Simulation summary

| Formula | Space group | System | Method | Remark | Result |
|---|---|---|---|---|---|
| Ta3C2 | R-3c | (10-11) surface, 4.5 Å film | DFT (PBEsol) | - | density of states within about 0.2 eV of the Fermi level 0.603 states/eV per atom |
| CdHg2Te3 | P3m1 | neutral Vac_Cd (site 1 of 2), 36-atom cell, from the pure elements | DFT (r2SCAN) | doubtful | formation energy 2.48 eV |
| AcCN2F | P21/m | neutral Vac_F, 40-atom cell | r2SCAN+rVV10 | - | net spin moment of the cell 1 μB; largest spin moment on one atom 0.052 μB |
| YAlSi2 | P-3m1 | - | MACE-MPA-0 (machine-learned potential) | - | shear modulus (Hill average) 40.05 GPa; Young's modulus (Hill average) 103.9 GPa; elastic constant C11 128.4 GPa; elastic constant C12 62.93 GPa; elastic constant C13 58.66 GPa; elastic constant C33 153.0 GPa |